Simulation summary

We ran PBEsol on rock salt Al0.67Sc0.33N with Ca on 6.25% of the cation sites and compensating vacancies on 2.08% of the N sites (stress-free, one quasi-random Al29Sc16Ca3N47 cell) (remark: the same calculation in r2SCAN+rVV10 missed its lab check) and found that its relative energy with respect to the wurtzite phase is 29.8 meV per formula unit. When the reaction BH2Cl* → BH2* + Cl* on Ni(111) is calculated with harmonic transition-state theory on r2SCAN+rVV10//rev-vdW-DF2 (remark: the same calculation in rev-vdW-DF2 missed its lab check on barriers), the decadic logarithm of the forward rate coefficient in s⁻¹ at 200 °C is 10.1, the decadic logarithm of the forward rate coefficient in s⁻¹ at 300 °C is 10.6, the decadic logarithm of the forward rate coefficient in s⁻¹ at 400 °C is 11.0, the log10(k_rev/s⁻¹) at 300 °C, per site at unit coverages is 7.1 and the log10 γ at 300 °C, γ = reaction probability per gas-surface collision is 0.0.